Computed values

r2SCAN meta-GGA predicts that vacancy-compensated Eu-doped Pca2₁ Hf0.5Zr0.5O2, Eu on 6.25% of cation sites and vacancies on 1.56% of O sites (cell and ions relaxed to zero stress, single Hf15Zr15Eu2O63 SQS cell, single-domain state, 1 along the long axis, 3 along P measured from the fluorite phase) (remark: not checked against measurements) has a piezoelectric charge coefficient (d33) of -2.0 pm/V, a piezoelectric charge coefficient (d31) of -3.1 pm/V, a piezoelectric charge coefficient (d32) of -2.6 pm/V, a piezoelectric charge coefficient (d15) of -3.5 pm/V, a piezoelectric charge coefficient (d24) of 7.6 pm/V and a film piezoelectric modulus d33,f under substrate clamping, along c of -3.72 pm/V.